Compound, Symmetry, Case, Theory, Result, experiment
Cu4OS, "P-43m, #215", uniaxial [111] strain of -1%, GW (G0W0 from LDA), calculated lowest direct bandgap 1.734 eV, -
anatase TiO2, I41/amd, -1.5% biaxial strain in the (001) plane, DFT-PBEsol, cell length a 3.716 Å; cell parameter along the c axis 9.788 Å; mass density 3.925 g/cc; average nearest-neighbor distance ⟨dNN⟩ 1.911 Å; smallest first-neighbour distance of oxygen 1.911 Å; maximum first-shell O–neighbour separation r_max 2.001 Å, "unstrained TiO2 (anatase, I41/amd): a = 3.78, c = 9.49 Å, density 3.9 g/cm³"